CuInSnTe4 (space group I-4) was studied in GW (G0W0@HSE06), where its calculated smallest direct gap equals 1.390 eV.

Within DFT-r2SCAN, CsCl2 (space group I4/mmm) (-0.5% uniaxial strain along [100]) is found to have a calculated smallest direct gap of 2.685 eV.

SnBi4S7 (space group P-3m1) (+2.4% uniaxial strain along [11-20], other dimensions held) was studied in PBE0, where its calculated smallest direct gap equals 1.733 eV.

Within GW (G0W0@HSE06), BaBO3 (space group P1) (at 4.5 GPa) is found to have a calculated smallest direct gap of 6.894 eV.

Within DFT-HSE06, Sr2H2O2ClBr (space group P3m1) is found to have a calculated smallest direct gap of 5.749 eV.

Within B1WC, MgAl2ZrO6 (space group P-3m1) is found to have a calculated smallest direct gap of 3.152 eV.

Within PBE0+SOC, BaO3 (space group Aea2) (at 7.5 GPa) is found to have a calculated smallest direct gap of 5.794 eV.

CdMg7O8 (space group P3m1) was studied in DFT (LDA), where its calculated smallest direct gap equals 2.634 eV.

Within M11, BaCaCdAs2 (space group Cmc2_1) (on the lattice of BaCaCdSb2) is found to have a calculated smallest direct gap of 4.919 eV.

ilmenite CdSnO3 (+1.5% uniaxial strain along [11-20]) was studied in DFT-r2SCAN, where its calculated smallest direct gap equals 1.835 eV. Experiment gives unstrained CdSnO3 (ilmenite, R-3) a band gap of 3.07 eV.

Within DFT-PBEsol, Sc2AlN3 (space group I4/mmm) (at 4.5 GPa) (remark: doubtful: the gap is so narrow that the bands may be crossed or inverted) is found to have a calculated smallest direct gap of 0.249 eV.

Pb3Sn2SeTe4 (space group R-3m) was studied in RS-DDH, where its calculated smallest direct gap equals 0.491 eV.